MS-B86bl run on PtRh3V2 (space group Cmmm), shear strain of +1.5% between the [010] and [001] directions finished: density of states within about 0.2 eV of the Fermi energy = 0.920 states/eV per atom
SCAN run on rock-salt CdTe (space group Fm-3m), -0.8% uniaxial strain along [001] finished: density of states within about 0.2 eV of the Fermi energy = 0.432 states/eV per atom, mean Fermi velocity ⟨vF⟩ = 5.365 10⁵ m/s
DFT (PBEsol) run on ordered CoGe0.5Si0.5 (space group Pmma) finished: density of states within about 0.2 eV of the Fermi energy = 1.185 states/eV per atom, degree of spin polarisation around EF = -55.93 %, max. atomic spin moment ms = 0.478 μ_B
rSCAN run on InB3P4 (space group Cm) finished: density of states within about 0.2 eV of the Fermi energy = 0.194 states/eV per atom